Calculated properties

Formula & Space group & Case & Method & Cell parameter a [angstrom] & Lattice constant c [angstrom] & Mean dopant–neighbour distance over the 6 closest atoms [angstrom] & ΔV$_{atom}$/V$_{atom}$ [%] \\
\hline
hexagonal LaCrGe$_{3}$ & P6$_{3}$/mmc, #194 & Mn replacing Cr (Mn$_{\mathrm{Cr}}$), 16.7% Mn doping & PBE & 6.214 & 5.724 & 2.495 & -0.481 \\